Within PBEsol, orthorhombic ZnSiO₃ (Ibam) is found to have a cell length a of 9.353 Å, a cell length b of 10.91 Å, a c-axis length of 5.488 Å, a density of 3.355 g cm⁻³, an average distance from each atom to its closest neighbor of 1.689 Å and an avg. distance from Zn to its 4 NNs of 1.935 Å. Measurements on ZnSiO3 (ilmenite, R-3) find a density of 5.253 g/cm³ (X-ray density, powder X-ray diffraction).

A substitutional Au impurity at the Ag site (site 6 of 10) in trigonal HgAg₅ (P3m1) (2.5% Au) was studied in PBE, where its cell length a equals 3.015 Å, its c-axis length equals 28.62 Å, its average distance from the impurity site to the 12 nearest atoms equals 2.959 Å and its per-atom volume change ΔV/V0 equals -0.051 %.

The (11-20) surface of CaZn2AsSb (P3m1) (4.3 Å film) was studied in r²SCAN, where its computed Eg (direct) equals 1.861 eV.

A neutral Al vacancy (next to 6 Al, 3 Co and 3 Cu) in CoNiCu2Al6 (P3m1) (30-atom cell, from the pure elements) was studied in PET-MAD-S 1.6 (machine-learned potential), where its formation energy E_f equals 2.96 eV.

Within PBE, a monoclinic TaLaBa₂O₆(010) slab (C2/m) (12.1 Å film) is found to have an E_vac − E_CBM of 1.81 eV.

A substitutional Rb impurity at the Cs site in monoclinic CsHSO₄ (1 in 4) was studied in r²SCAN, where its cell length a equals 8.104 Å, its cell length b equals 5.740 Å, its c-axis length equals 10.93 Å, its average distance from the impurity site to the 12 nearest atoms equals 3.233 Å and its per-atom volume change ΔV/V0 equals -2.717 %.

Within vdW-DF2, a neutral Mg-on-Cu antisite in MgCu2 (Fd-3m) (24-atom cell) is found to have a density of electronic states g(E) within roughly 0.4 eV on either side of the Fermi level of 0.367 states/eV per atom.

a monoclinic In₆As₅Sb(010) slab (Cm) (13.1 Å film) was studied in PBEsol, where its γ_surf equals 0.56 J m-2.

Mg substituting for Si (site 1 of 6) in SiSn (P3m1) (5.56% Mg) was studied in LDA (remark: doubtful: the cell isn't fully relaxed), where its density of electronic states g(E) within roughly 0.4 eV on either side of the Fermi level equals 0.207 states/eV per atom.

Within LDA, a substitutional C impurity at the P site (next to 3 Ga and 1 In) in CuPt-type In₀.₅Ga₀.₅P (under +1.5% of biaxial strain in the (0001) plane ({111} on the underlying cubic axes), 1 in 14) (remark: doubtful: it includes the strain energy of another functional's geometry) is found to have a substitutional energy of 3.98 eV.

orthorhombic Ni₄PtPdFe₂ (Pmm2) was studied in PET-OMat-S (machine-learned potential), where its atomic volume equals 12.3 Å³ per atom.

Within r²SCAN, B2 AlRu (Pm-3m) is found to have a density of electronic states g(E) within roughly 0.2 eV on either side of the Fermi level of 0.732 states/eV per atom and an average vF of 5.963 10⁵ m/s.